Calculated properties

GGA-PBE run on InLuO₃ (C2/m) finished: mean distance from the In site to its 4 nearest neighbours = 2.173 Å
GGA-PBE run on Al₃InO₆ (Cm) finished: mean distance from the In site to its 4 nearest neighbours = 2.005 Å
r²SCAN run on In₄ScYN₆ (Cm) finished: mean distance from the In site to its 4 nearest neighbours = 2.172 Å
LDA run on AlInO₃ (C2/m) finished: mean distance from the In site to its 4 nearest neighbours = 2.081 Å
GGA-PBEsol run on InCuLa₄O₈ (C2/m) finished: mean distance from the In site to its 4 nearest neighbours = 2.089 Å
GGA-PBE run on In₆N₅P (Cm) finished: mean distance from the In site to its 4 nearest neighbours = 2.257 Å
GGA-PBE run on Al₃In₂BN₆ (Cm) finished: mean distance from the In site to its 4 nearest neighbours = 2.123 Å